PBE run on TaTiCN (space group P4/mmm), Hf substituting for Ti, 1 in 8 finished: density of states within about 0.4 eV of the Fermi energy = 0.353 states/eV per atom
PBEsol run on ordered WGe0.75Si1.25 (space group #38), neutral vacant W site (VW) (next to 1 Ge and 9 Si), 24-atom cell finished: density of states within about 0.4 eV of the Fermi energy = 0.236 states/eV per atom
LDA run on MgAl3B8 (space group #191), C atom occupying a B lattice site (CB) (site 2 of 2), 12.5% C finished: density of states within about 0.4 eV of the Fermi energy = 0.145 states/eV per atom
PBEsol run on InAlAsSb (space group #160) finished: density of states within about 0.4 eV of the Fermi energy = 0.062 states/eV per atom
RPBE run on LiLaSb2 (space group P4/nmm), Ca substituting for La, 1 in 8 (remark: doubtful) finished: density of states within about 0.4 eV of the Fermi energy = 0.295 states/eV per atom
AM05 run on MoVS4 (space group P-3m1) finished: density of states within about 0.4 eV of the Fermi energy = 0.385 states/eV per atom, maximum spin magnetic moment on a single atom = 0.019 μ_B
r2SCAN run on Ta2W2CN3 (space group #35), Hf atom occupying a W lattice site (HfW), 1 in 8 finished: density of states within about 0.4 eV of the Fermi energy = 0.125 states/eV per atom
PBE run on C54 TiSi2 (space group #70), Ga atom occupying a Si lattice site (GaSi), 4.17% Ga finished: density of states within about 0.4 eV of the Fermi energy = 0.393 states/eV per atom